Computed values

## amorphous In-Ga-Zn oxide (In:Ga:Zn = 10:1:1), O atom (bonded to 2 In and 1 Zn; 3.44 Å from the defect) at an O vacancy with one H 2.5 Å away (charge -1; as H on metal; the missing O was bonded to 3 In and 1 Ga; the metals nearest to the vacant site are Ga at 1.6 Å, In at 2.1 Å, In at 2.2 Å, In at 2.4 Å and In at 3.6 Å)
r2SCAN results
remark: such values missed their lab check; a learned potential made the glass; the structure isn't a minimum in HSE06; metals trap two of the electrons, and in HSE06 such forms are almost never as stable as charge +1
¹⁷O quadrupolar coupling constant C_Q: 3.68 MHz
EFG tensor asymmetry: 0.34

## amorphous gallium-zinc oxide (2:1 Ga:Zn), O atom (bonded to 3 Ga; 2.76 Å from the defect) at an O vacancy holding one H (charge -1; as H on metal; the missing O was bonded to 3 Ga; nearest metals Ga at 1.5 Å, Ga at 1.7 Å, Ga at 2.1 Å, Zn at 3.6 Å and Ga at 3.6 Å)
LAK on r²SCAN geometries results
remark: such values missed their lab check; a learned potential made the glass; metals trap two of the electrons
¹⁷O quadrupolar coupling constant C_Q: 5.40 MHz

## amorphous In-Ga oxide (In:Ga = 1:5), O atom (bonded to 3 Ga; 3.81 Å from the defect) at interstitial H (charge -1; as a hydroxyl; nearest metals Ga at 2.6 Å, In at 2.7 Å, Ga at 2.8 Å, Ga at 2.9 Å and Ga at 3.2 Å)
r2SCAN results
remark: such values missed their lab check; a learned potential made the glass; metals trap two of the electrons, and in HSE06 such forms are almost never as stable as charge +1; includes a lasting rearrangement of the glass
¹⁷O quadrupolar coupling constant C_Q: 4.47 MHz
EFG tensor asymmetry: 0.31

## a-In–Ga–Zn–O with cation ratio In:Ga:Zn = 2:1:2, O atom (bonded to 2 In, 1 Ga and 1 Zn; 2.77 Å from the defect) at an O vacancy with one H 2.9 Å away (charge -1; as H on metal; the missing O was bonded to 2 Ga and 1 Zn; the metals nearest to the vacant site are In at 2.1 Å, In at 2.1 Å, Zn at 2.2 Å, Zn at 3.3 Å and Ga at 3.4 Å)
LAK on r²SCAN geometries results
remark: such values missed their lab check; a learned potential made the glass; it may ionize in a larger cell; metals trap two of the electrons, and in HSE06 such forms are almost never as stable as charge +1; includes a lasting rearrangement of the glass
¹⁷O quadrupolar coupling constant C_Q: -2.62 MHz

## amorphous In-Ga oxide (In:Ga = 3:1), O atom (bonded to 4 In at 2.15 to 2.20 Å), defect-free, quenched sample 8
r²SCAN with semicore states results
remark: such values missed their lab check; a learned potential made the glass
¹⁷O quadrupolar coupling constant C_Q: 1.20 MHz

## amorphous In-Ga oxide (In:Ga = 2:1), O atom (of a hydroxyl; neighbours In at 2.09 Å (which has 4 O), In at 2.35 Å (7 O), In at 2.53 Å (6 O); H at 0.974 Å; 0.97 Å from the defect) at interstitial H (charge -1; as a hydroxyl; nearest metals Ga at 2.3 Å, In at 2.4 Å, In at 2.5 Å, In at 2.7 Å and In at 2.8 Å)
LAK on r²SCAN geometries results
remark: such values missed their lab check; a learned potential made the glass; it may ionize in a larger cell; metals trap two of the electrons, and in HSE06 such forms are almost never as stable as charge +1; the sign means little, as η is near 1
¹⁷O quadrupolar coupling constant C_Q: -3.97 MHz
EFG tensor asymmetry: 0.75

## amorphous In-Ga oxide (In:Ga = 1:2), O atom (bonded to 3 Ga; 2.89 Å from the defect) at an O vacancy holding one H (charge -1; as H on metal; the missing O was bonded to 3 Ga; nearest metals Ga at 1.6 Å, In at 2.2 Å, Ga at 2.3 Å, Ga at 2.9 Å and Ga at 3.4 Å)
LAK on r²SCAN geometries results
remark: such values missed their lab check; a learned potential made the glass; metals trap two of the electrons, and in HSE06 such forms are almost never as stable as charge +1
¹⁷O quadrupolar coupling constant C_Q: 4.97 MHz

## amorphous InGaZnO4 generated with a cooling rate of 270 K/ps, O atom (bonded to 1 In, 1 Ga and 2 Zn; 2.87 Å from the defect) at an O vacancy holding one H (charge -1; as H on metal; the missing O was bonded to 1 In, 1 Ga and 2 Zn; nearest metals Ga at 1.7 Å, Zn at 1.9 Å, In at 2.1 Å, Zn at 2.2 Å and Zn at 3.4 Å)
r2SCAN results
remark: such values missed their lab check; a learned potential made the glass; metals trap two of the electrons, and in HSE06 such forms are almost never as stable as charge +1
¹⁷O quadrupolar coupling constant C_Q: 3.25 MHz
EFG tensor asymmetry: 0.73

## a-In–Ga–Zn–O with cation ratio In:Ga:Zn = 3:2:1, O atom (bonded to 2 In and 2 Ga; 3.27 Å from the defect) at an O vacancy with one H 3.5 Å away (charge -1; as H on metal; the missing O was bonded to 1 Ga and 3 Zn; the metals nearest to the vacant site are Zn at 1.5 Å, Ga at 1.7 Å, Zn at 2.0 Å, In at 3.3 Å and Ga at 3.5 Å)
r2SCAN results
remark: such values missed their lab check; a learned potential made the glass; metals trap two of the electrons, and in HSE06 such forms are almost never as stable as charge +1
¹⁷O quadrupolar coupling constant C_Q: -1.72 MHz
EFG tensor asymmetry: 0.59

## amorphous In-Ga-Zn oxide (In:Ga:Zn = 5:1:3), O atom (bonded to 1 In, 1 Ga and 2 Zn at 1.86 to 2.37 Å), defect-free, quenched sample 6
LAK on r²SCAN geometries results
remark: such values missed their lab check; a learned potential made the glass
¹⁷O quadrupolar coupling constant C_Q: -3.55 MHz

## amorphous gallium-zinc oxide (1:1 Ga:Zn), O atom (bonded to 2 Ga and 1 Zn; 3.76 Å from the defect) at interstitial H (charge +1; as a hydroxyl; nearest metals Ga at 2.4 Å, Zn at 2.4 Å, Ga at 3.0 Å, Zn at 3.1 Å and Zn at 3.5 Å)
LAK on r²SCAN geometries results
remark: such values missed their lab check; a learned potential made the glass
¹⁷O quadrupolar coupling constant C_Q: 3.64 MHz

## amorphous In-Ga-Zn oxide (In:Ga:Zn = 3:1:1), O atom (bonded to 1 In, 1 Ga and 1 Zn at 1.84 to 2.12 Å), defect-free, quenched sample 8
LAK on r²SCAN geometries results
remark: such values missed their lab check; a learned potential made the glass
¹⁷O quadrupolar coupling constant C_Q: -3.07 MHz

## amorphous In2O3 (a-In2O3), O atom (bonded to 4 In; 3.64 Å from the defect) at an O vacancy (charge 0; the missing O was bonded to 4 In; nearest metals In at 1.9 Å, In at 2.1 Å, In at 2.3 Å, In at 2.8 Å and In at 3.9 Å)
LAK on r²SCAN geometries results
remark: such values missed their lab check; a learned potential made the glass; the structure isn't a minimum in HSE06; it may ionize in a larger cell
¹⁷O quadrupolar coupling constant C_Q: 1.97 MHz

## amorphous In-Ga-Zn oxide (In:Ga:Zn = 1:4:1), O atom (bonded to 1 In and 2 Ga at 1.84 to 2.24 Å), defect-free, quenched sample 8
r²SCAN with semicore states results
remark: such values missed their lab check; a learned potential made the glass
¹⁷O quadrupolar coupling constant C_Q: 4.16 MHz

## a-In–Ga–Zn–O with cation ratio In:Ga:Zn = 2:3:1, O atom (bonded to 2 In, 1 Ga and 1 Zn; 3.36 Å from the defect) at interstitial H (charge -1; as H on metal; nearest metals In at 1.8 Å, Ga at 1.9 Å, In at 2.5 Å, Zn at 2.6 Å and In at 3.2 Å)
LAK on r²SCAN geometries results
remark: such values missed their lab check; a learned potential made the glass; usually not the lowest form at this charge
¹⁷O quadrupolar coupling constant C_Q: -3.22 MHz

## amorphous In-Ga-Zn oxide (In:Ga:Zn = 2:1:3), O atom (bonded to 1 In, 1 Ga and 2 Zn; 3.19 Å from the defect) at an O vacancy holding one H (charge +1; as H on metal; the missing O was bonded to 2 In, 1 Ga and 1 Zn; nearest metals Ga at 1.7 Å, In at 2.2 Å, In at 2.5 Å, Zn at 2.5 Å and Ga at 3.2 Å)
LAK on r²SCAN geometries results
remark: such values missed their lab check; a learned potential made the glass
¹⁷O quadrupolar coupling constant C_Q: 1.66 MHz